Crystal, Symmetry, Theory, Largest local moment [Bohr magnetons], Magnetization [T], min(E_non-FM) − E_FM [meV per magnetic atom]
RbBa5Fe5WO16, P6_3mc, r²SCAN, 3.76, 0.00, -382.9